Calculated properties

polar Pca2_1 Hf0.5Zr0.5O2(001) slab between the (111) faces of two silver electrodes shorted together, 8 cation planes thick, ordered alloy, fcc Ag strained to fit the film, abrupt single-domain model, polarization counted from cubic fluorite, polarized from bottom to top, with one O moved from the film's outermost layer into the electrode at the bottom interface, one per 79 Å², neutral cell, planes counted from the interface that the polarization points away from | r2SCAN+rVV10 (remark: not checked against measurements) | layer-averaged cation Bader charge (cation layer 7) 2.67 e | layer-averaged cation Bader charge (cation layer 8) 2.49 e